DFT results

Si, Cr_{i}–Au_{Si} center, charge +1, spin 1, about C3v symmetry, nucleus: Si with 3 Si at 2.33 Å and 1 Au at 2.36 Å, 4.95 Å from the atom with the most spin by r²SCAN on HSE06 geometries (remark: may be spin-contaminated) => Voronoi atomic spin population ρ -0.161 electrons
ordered Hf0.5Zr0.5O2 [Pc], Y_{Hf}–N_{O} center, polar orthorhombic phase, Hf and Zr in alternate (001) planes, charge +3, spin 1/2, on the O site with 2 Hf and 1 Zr at a mean 2.11 Å, about C1 symmetry, nucleus: Hf with 7 O at 2.07 to 2.34 Å, 3.19 Å from the atom with the most spin by r²SCAN on HSE06 geometries => Voronoi atomic spin population ρ 0.008 electrons
4H-SiC [P63mc], Sc on Si's site next to interstitial O, 4H polytype, charge 0, spin 1/2, on the quasi-cubic site of Si, about Cs symmetry, nucleus: Si with 4 C at 1.84 to 1.93 Å, 4.8 Å from the atom with the most spin by DD-PBE0 on HSE06 geometries => Voronoi atomic spin population ρ 0.008 electrons
HfO2 [Pca21], Si_{Hf}–N_{O} center, charge 0, spin 1/2, on the O site with 3 Hf at a mean 2.10 Å, about C1 symmetry, nucleus: Hf with 6 O at 2.11 to 2.29 Å and 1 N at 2.29 Å, 2.29 Å from the atom with the most spin by HSE06 hybrid DFT (remark: this charge is never the stable one; the electron may be partly the host's own) => Voronoi atomic spin population ρ -0.007 electrons, PAW-sphere s spin population of the atom -0.001 electrons, l = 1 component of the spin population in the atom's PAW sphere -0.001 electrons, integrated d spin density inside the atomic PAW sphere -0.008 electrons